Simulation summary

crystal; space group; case; theory; total magnetic moment per atom [μ_B/atom]
FePtNiCu; I4̄m2; using the FePtPdCu cell parameters; vdW-DF2; 0.99